reaction chd* → cyclo[CH2CHCHCHCHCH]* + H* on Rh(111) precovered with 1.9 (Cp) per nm², 1.57 nm² cell, chd: 1,3-cyclohexadiene | rev-vdW-DF2 | breaking C-H bond distance at the TS 1.29 Å | magnitude of the imaginary vibrational wavenumber at the saddle point, slab kept rigid 90 cm^-1 | q_Bader(ads) at the TS -0.18 e | change in forward activation energy on including zero-point energy -0.10 eV
reaction MoCp(CO)2(NO)* → Mo(cyclo[CCHCHCHCH])(CO)2(NO)* + H* on Mo(110) precovered with 9.1 NH per nm², 1.75 nm² surface supercell | rev-vdW-DF2 (remark: the layer has a lower arrangement that the search missed; the barrier may be too high, as the path starts above the reactants' lowest state) | breaking C-H bond distance at the TS 1.43 Å | magnitude of the imaginary vibrational wavenumber at the saddle point, slab kept rigid 961 cm^-1 | q_Bader(ads) at the TS -2.41 e | change in forward activation energy on including zero-point energy -0.16 eV
reaction Ru(C6H6)(tmm)* → Ru(CH2C(CH)CH2)(C6H6)* + H* on Ru(0001) precovered with 7.5 NH per nm², 1.59 nm² cell, tmm: trimethylenemethane | rev-vdW-DF2 (remark: the layer has a lower arrangement that the search missed) | breaking C-H bond distance at the TS 1.53 Å | magnitude of the imaginary vibrational wavenumber at the saddle point, slab kept rigid 818 cm^-1 | q_Bader(ads) at the TS -0.31 e | change in forward activation energy on including zero-point energy -0.15 eV